Calculated properties

formula & space group & system & method & remark & result & experiment \\
\hline
Ge3Hf3N8 & Pm, monoclinic & - & DFT (PBEsol) & - & crystallographic density Dx 7.278 g/cm3; average nearest-neighbor distance 1.901 Å; a-axis length 7.999 Å; length of lattice vector b 3.264 Å; lattice parameter c 8.500 Å; ∠(a, c) of the conventional cell 117.2 ° & - \\
CrCuAs & P-62m & - & DFT (PBE) & not the ground state & crystallographic density Dx 6.927 g/cm3; average nearest-neighbor distance 2.523 Å; a-axis length 6.395 Å; lattice parameter c 3.867 Å; mean Cu-site bond distance (CN = 4) 2.476 Å & - \\
InAl2Sb3 & Imm2, orthorhombic & - & DFT (PBEsol) & - & crystallographic density Dx 4.775 g/cm3; average nearest-neighbor distance 2.690 Å; a-axis length 4.445 Å; length of lattice vector b 13.31 Å; lattice parameter c 6.277 Å; mean Sb-site bond distance (CN = 4) 2.721 Å & - \\
Mg3Cd3S5Se & P3m1, trigonal & - & r2SCAN meta-GGA & - & crystallographic density Dx 3.655 g/cm3; average nearest-neighbor distance 2.497 Å; a-axis length 4.110 Å; lattice parameter c 20.17 Å; mean Cd-site bond distance (CN = 4) 2.554 Å & - \\
CO2 & P63/mmc, hexagonal & - & DFT (PBEsol) & - & crystallographic density Dx 2.325 g/cm3; average nearest-neighbor distance 1.366 Å; a-axis length 4.465 Å; lattice parameter c 7.280 Å; mean C-site bond distance (CN = 4) 1.366 Å & CO2 (solid, Pa-3): density = 1530 kg/m³ (194 K) \\
CoPd & P4/mmm, tetragonal & - & DFT (PBE) & - & crystallographic density Dx 10.33 g/cm3; average nearest-neighbor distance 2.656 Å & - \\
Zn4TeO7 & F-43m, cubic & - & DFT (PBEsol) & - & crystallographic density Dx 5.266 g/cm3; average nearest-neighbor distance 1.925 Å; a-axis length 8.582 Å; mean Zn-site bond distance (CN = 4) 1.938 Å & - \\
In2B3P5 & Imm2, orthorhombic & - & r2SCAN meta-GGA & - & crystallographic density Dx 4.242 g/cm3; average nearest-neighbor distance 2.110 Å; a-axis length 3.502 Å; length of lattice vector b 17.66 Å; lattice parameter c 5.276 Å; mean radius of the first coordination shell around the phosphorus site 2.051 Å & - \\
SiWO5 & I4mm & - & r2SCAN meta-GGA & - & crystallographic density Dx 4.700 g/cm3; average nearest-neighbor distance 1.713 Å; a-axis length 4.916 Å; lattice parameter c 8.536 Å; mean Si-site bond distance (CN = 5) 1.702 Å & - \\
CsCl-type RbI & - & at 1 GPa & DFT (PBE) & - & crystallographic density Dx 4.200 g/cm3; average nearest-neighbor distance 3.792 Å; shortest distance between rubidium and a neighbouring atom 3.792 Å & RbI (cubic, Fm-3m) at ambient pressure: density = 3.55 g/cm³ (298 K) \\
InNiSb2 & P-4m2, tetragonal & - & DFT (PBEsol) & - & crystallographic density Dx 6.324 g/cm3; average nearest-neighbor distance 2.543 Å; a-axis length 4.530 Å; lattice parameter c 5.335 Å; mean Ni-site bond distance (CN = 4) 2.426 Å & - \\
CdSnMgO3 & Pmm2 & - & r2SCAN meta-GGA & - & crystallographic density Dx 4.857 g/cm3; average nearest-neighbor distance 2.016 Å; a-axis length 3.565 Å; length of lattice vector b 11.79 Å; lattice parameter c 4.937 Å; mean Mg-site bond distance (CN = 4) 1.953 Å & - \\